First-principles data

compound, space group, functional, ρ_calc [g cm⁻³], ΔE vs. competing phases [meV per atom]
CsEr3Se5, Pnma, HSEsol, 6.36, -25